Computed values

Compound, System, Theory, Remark, Result
reaction SiF* → F* + Si* on Si-terminated ZrSi2(021) (axes c < a < b), -, harmonic transition-state theory on r²SCAN+rVV10//rev-vdW-DF2, the same calculation in rev-vdW-DF2 missed its lab check on barriers, "base-10 logarithm of the forward reaction rate constant in s⁻¹ at 200 °C -0.9; base-10 logarithm of the forward reaction rate constant in s⁻¹ at 300 °C 1.5; base-10 logarithm of the forward reaction rate constant in s⁻¹ at 400 °C 3.1; log₁₀(k_−1/s⁻¹), reverse step, per site with θ = 1 for each reacting adsorbate, T = 300 °C 1.5"
fluorinated bixbyite In₂O₃(111) at a bridging F coverage of 3.4 nm⁻², "C atom (in C5HF6O2; bonded to O and 2 C; one of 2 alike) of reacted hexafluoroacetylacetone (enol) (split into C5HF6O2 (on In) and H (on O)), 0.56 nm⁻² coverage", PBEsol ΔSCF on r²SCAN+rVV10 geometries, "its lab check passed, but had no case like this; other products may be lower; less sure, as electrons probably drifted into a level that the hole pulls down", "EB(C 1s) (adsorbate-free surface E_vac = 0, calibrated to one experimental line) 292.90 eV"